crystal  symmetry  method  elastic shear modulus [GPa]  Young's modulus [GPa]
tetragonal chromium titanium molybdenum oxide (CrTiMoO6)  P-42_1m, #113  r²SCAN+U  114  294
orthorhombic V4SiO6  Pnma, #62  r²SCAN+U  112  279
Co6Ag3C  Fmmm  r2SCAN  46  125
rhombohedral scandium aluminum oxide (Sc3AlO6)  R-3, #148  r2SCAN  95  246